transition-state theory on RPBE with r²SCAN+rVV10's prefactor gives a single Al atom adsorbed on Zn(0001) (remark: the same calculation in r2SCAN+rVV10 missed its lab check on barriers; the search for paths was incomplete; a saddle lies slightly off the traced path; the prefactor is assumed, and may be tenfold off) an exchange rate per path with a surface atom at 25 °C of 360000 s⁻¹, an exchange rate per path with a surface atom at 100 °C of 8.7e+06 s⁻¹, an exchange rate per path with a surface atom at 250 °C of 3.2e+08 s⁻¹ and an exchange rate per path with a surface atom at 400 °C of 2.4e+09 s⁻¹. transition-state theory on RPBE with r²SCAN+rVV10's prefactor predicts that a single Y adatom on Pt(100) (remark: the same calculation in r2SCAN+rVV10 missed its lab check on barriers; the prefactor is assumed, and may be tenfold off) has an exchange rate per path with a surface atom at 25 °C of 4.6 s⁻¹, an exchange rate per path with a surface atom at 100 °C of 1000 s⁻¹, an exchange rate per path with a surface atom at 250 °C of 510000 s⁻¹ and an exchange rate per path with a surface atom at 400 °C of 1.6e+07 s⁻¹. transition-state theory on r²SCAN+rVV10 predicts that a single Nb atom adsorbed on W(100) (remark: this method missed its lab check on barriers; the slab's magnetism may be an artefact; the prefactor is assumed, and may be tenfold off) has an exchange rate per path with a surface atom at 25 °C of 8.8e-26 s⁻¹, an exchange rate per path with a surface atom at 100 °C of 3.2e-18 s⁻¹, an exchange rate per path with a surface atom at 250 °C of 1.4e-09 s⁻¹ and an exchange rate per path with a surface atom at 400 °C of 8.2e-05 s⁻¹. transition-state theory on RPBE with r²SCAN+rVV10's prefactor predicts that an isolated V adatom on Au(100) (remark: the same calculation in r2SCAN+rVV10 missed its lab check on barriers; the prefactor is assumed, and may be tenfold off) has an exchange rate per path with a surface atom at 25 °C of 1.7e+11 s⁻¹. transition-state theory on r²SCAN+rVV10 predicts that a lone Co adatom on 1.5% biaxially compressed Cu(110) (remark: not checked against measurements; the prefactor is assumed, and may be tenfold off) has an exchange rate per path with a surface atom at 25 °C of 7.1e+06 s⁻¹, an exchange rate per path with a surface atom at 100 °C of 9.6e+07 s⁻¹, an exchange rate per path with a surface atom at 250 °C of 1.9e+09 s⁻¹ and an exchange rate per path with a surface atom at 400 °C of 9.7e+09 s⁻¹.